DFT (PBEsol) predicts that Sn substituting for Mg in Mg3RhPd2Ga3 (P-62m) (1 in 9) has a mean density of states in a window of roughly ±0.4 eV centred on EF of 0.386 states/eV per atom.
DFT (PBEsol) predicts that gallium-site tin (Sn_{Ga}) in tetragonal ordered ScRu2Ga0.5Al0.5 (P4/mmm) (1 in every 4 substituted) has a mean density of states in a window of roughly ±0.4 eV centred on EF of 1.001 states/eV per atom.
r2SCAN meta-GGA predicts that Ba3Ta2TiO9 (P-3m1) has a mean density of states in a window of roughly ±0.4 eV centred on EF of 0.252 states/eV per atom.
r2SCAN+rVV10 gives hexagonal Mg4IrNiIn2 (P-6m2) a mean density of states in a window of roughly ±0.4 eV centred on EF of 0.476 states/eV per atom.